Mn2VO9 (P21)
functional: r2SCAN+U+rVV10
energy of formation: -1.18 eV/atom

Ag2TiSnS4 (Pmn2_1, orthorhombic)
functional: r²SCAN
shear modulus: 8.7 GPa
Young's modulus: 24.4 GPa
Poisson ratio: 0.40
density: 4.43 g/cm³
hydrostatic bulk modulus: 36.4 GPa
universal anisotropy index: 3.1